Calculated properties

Compound & Symmetry & System & Theory & Remark & Result \\
\hline
gas-phase reaction TaCl2(NMe2)3 → TaCl(NMe2)3 + Cl & - & - & PBE0-D3(BJ) & - & Ta-Cl distance to the leaving ligand in the reactant 2.428 Å; total Wiberg-Mayer bond order to the leaving ligand 0.66; relaxed force constant of the bond that breaks 151 N/m; Bader charge on the leaving ligand in the reactant -0.70 e; electronic dissociation energy to unrelaxed fragments 536 kJ/mol \\
InP(100)-(2×2), ending in P dimers with one H each & - & etch step *In + *PH + HF(g) + H2O(g) → *In-F + *PH-H + H2O(g) (HF splitting its H-F bond over In and PH, with H2O as the proton's relay), lateral cell area of 1.39 nm² & transition-state theory on rev-vdW-DF2//r2SCAN+rVV10 & not checked against measurements & log10 of the rate constant of crossing the barrier in s⁻¹ (from the adsorbed state, 25 °C) 0.7; log10 of the rate constant of crossing the barrier in s⁻¹ (from the adsorbed state, 250 °C) 5.3; log10 of the rate constant of crossing the barrier in s⁻¹ (from the adsorbed state, 600 °C) 7.8 \\
substrate-free HfO$_2$ film with a thickness of 8 cation layers, cut parallel to the (111) plane of the polar Pca21 crystal & - & P ∥ c, 4 H$_2$O(ads) per face, 45 Å² cell & r2SCAN on r2SCAN+rVV10 geometries & not checked against measurements & energy of the crystal that it was cut from relative to the bulk monoclinic (P21/c) phase 61.7 meV per cation \\
metallic rhodium (Rh) & Fm-3m & $\mathrm{Co_{Rh}}$ center & DFT-r2SCAN & - & relaxation volume (216-site supercell) -2.0 Å³; distance from the defect atom to the nearest Rh atom 2.67 Å; Bader charge of the Co defect atom 0.50 e; local magnetic moment of the Co defect atom along the cell's 2.14 μB \\
Cl/Ge(111) & - & reaction SiH2Cl2(g) + Cl* → H* + SiHCl3(g) (exchange with a surface group; the two bonds swap partners) at a surface Ge atom, 1.25 nm² slab cell & HSE06-D3(BJ)//r2SCAN+rVV10 with a ωB97M-V cluster correction & not checked against measurements & adsorption energy before reaction (negative if bound) -0.29 eV; reaction energy (from the separated reactants to the separated products) -0.31 eV; reaction energy (from the separated reactants to the adsorbed products, before desorption) -0.68 eV; desorption energy of the gaseous product 0.37 eV \\
brookite TiO$_2$(100) (Pbca, free-standing slab, 6 cation layers) & - & Miller indices based on a 9.2 × 5.4 × 5.1 Å unit cell, replacement of 3 O with 2 N, 1 such per 28 Å² cell on each surface & r2SCAN+rVV10 & not checked against measurements; these methods wrongly put other TiO2 phases below rutile & energy relative to the bulk rutile (P42/mnm) phase and free NH3 and H2O at 0 K 1158.5 meV per cation; energy of the crystal that it was cut from relative to the bulk rutile (P42/mnm) phase -15.8 meV per cation \\
zinc monoxide (ZnO) & P6$_3$mc & γ-line for a rigid shift of 1/3[-12-10] on the (10-10) plane, narrowly spaced planes, interplanar spacing 0.93 Å & LDA on r2SCAN geometries & not checked against measurements & unstable stacking fault energy (also relaxed sideways) 1617 mJ/m² \\
V_O + 2 H near the a-Al$_2$O$_3$/a-InGaZnO$_4$ interface & - & 0.6 Å into the a-Al$_2$O$_3$ from interface 1 & DFT-HSE06 & one site in one model; a lower structure may be missing; the passivant doesn't stay bonded at the defect; not checked against measurements & binding energy (positive if bound) relative to 2 separate atoms of interstitial H 5.2 Å into the amorphous Al2O3 (Fermi level at the VBM of amorphous InGaZnO4) -0.44 eV; binding energy (positive if bound) relative to 2 separate atoms of interstitial H 5.2 Å into the amorphous Al2O3 (Fermi level at mid-gap of amorphous InGaZnO4) -0.44 eV; binding energy (positive if bound) relative to 2 separate atoms of interstitial H 5.2 Å into the amorphous Al2O3 (Fermi level at the CBM of amorphous InGaZnO4) -0.44 eV \\
α-cristobalite SiO2(101) with 4.9 single silanols per nm² & - & C atom (in C3H7AlO; bonded to 3 H and C; one of 2 alike) of the adsorbed product of the step O-AlMe(OiPr)* + H → O-Al(OiPr)* + CH4 (earlier: AlMe2(OiPr) monomer binds at O-H and loses Me as CH4), coverage 0.61 per nm² & r2SCAN ΔSCF on r2SCAN+rVV10 geometries & not checked against measurements; the product may have lower forms & core-level C 1s binding-energy shift (relative to C bonded to 3 H and C in gaseous AlMe2(OiPr)) -0.36 eV; initial-state part of the C 1s shift (relative to C bonded to 3 H and C in gaseous AlMe2(OiPr)) 0.36 eV; final-state (screening) part of the C 1s shift (relative to C bonded to 3 H and C in gaseous AlMe2(OiPr)) -0.72 eV \\
amorphous Ga-Zn oxide (Ga:Zn = 1:5) & - & O atom (bonded to 3 Zn; 2.68 Å from the defect) at an O vacancy (charge +2; the missing O was bonded to 1 Ga and 2 Zn; nearest metals Zn at 2.3 Å, Zn at 2.6 Å, Zn at 2.7 Å, Zn at 2.7 Å and Ga at 3.1 Å) & DFT-r2SCAN & such values missed their lab check; a learned potential made the glass; includes a lasting rearrangement of the glass & quadrupole coupling C_Q of ¹⁷O 4.14 MHz; field-gradient asymmetry η 0.54 \\
interstitial H near the interface of Al2O3 on Al0.25Ga0.75N(0001) & - & 5.0 Å into the amorphous Al2O3 from interface 1, the Ga face, (0001), of Al0.25Ga0.75N against Al2O3, bonded to 1 O at charge +1, bonded to 2 Al at charge -1 & HISS & one site in one model; a metastable level in HSE06; the H stays a proton, with its electrons on the stack's own atoms; its depth differs with its charge; the same calculation in HSE06 missed its lab check & transition level above valence band of Al0.25Ga0.75N (0/-1) 1.85 eV \\
H interstitial in low-density amorphous InGaZnO$_4$ (5.53 g/cm³) & - & structure 2, 168 atoms per cell & DFT-r2SCAN & a learned potential made the glass; not checked against measurements & mean energy over all O sites, relative to the most stable form found (charge +1) 0.93 eV; standard deviation of the energy over all O sites (charge +1) 0.35 eV \\